{"compound": "germanium monotelluride", "space_group": "R3m, rhombohedral", "system": "polar rhombohedral structure, in biaxial tension in (11-20), equal strains in the plane, free along its normal", "method": "r2SCAN", "stiffness of the softest long-wavelength acoustic mode at 6% biaxial strain [GPa]": 1.2}
{"compound": "PtAl2", "space_group": "Fm-3m", "system": "fluorite-type structure, under a constant hydrostatic tension of 2 GPa, in tension along [111], other stresses relaxed, stress and strain counted from the hydrostatic state", "method": "r2SCAN", "remark": "past the first instability in r2SCAN", "smallest Christoffel matrix eigenvalue ρv² over all directions at 17.5% tensile strain [GPa]": 2.9, "smallest Christoffel matrix eigenvalue ρv² over all directions at 20% tensile strain [GPa]": 2.3, "smallest Christoffel matrix eigenvalue ρv² over all directions at 22.5% tensile strain [GPa]": -3.5, "smallest Christoffel matrix eigenvalue ρv² over all directions at 25% tensile strain [GPa]": -7.4}